crystal & case & method & lattice parameter along the a axis [Å] & unit cell dimension c [Å] & crystal density [g/cm^3] & mean nearest-neighbour distance [Å] & experimental value \\
\hline
NiAs-type CrTe & spins alternating (0001) planes & GGA-PBE & 4.123 & 6.020 & 6.729 & 2.816 & CrTe (NiAs type, P63/mmc): a = 3.981, c = 6.211 Å \\